Within TASK, substitutional chromium on the zinc site (Cr_Zn) in hexagonal zinc monoselenide (1/18 substitution) is found to have a computed largest spacing between adjacent energy levels near the Fermi level of 1.860 eV and a computed energy gap between occupied and unoccupied states of 0.000 eV. Experimentally, undoped ZnSe (wurtzite, P63mc) has a band gap of 2.8 eV (0 K, direct).

Within r2SCAN meta-GGA, KNa2Au3C6 (space group C2/m) is found to have an E_f of 0.16 eV per atom.

Within HISS, the (001) surface of CuBiO3 (space group P21/c) (16.7 Å film) is found to have a computed bandgap of 2.31 eV.

A neutral calcium monovacancy (V_Ca) (12-fold site) in Ca3Pt2Rh2Ge4 (space group Immm) (33-atom simulation cell) was studied in r2SCAN meta-GGA, where its average outward displacement of the defect's nearest neighbors equals -0.001 angstrom and its maximum host-atom displacement Δr_max equals 0.086 angstrom.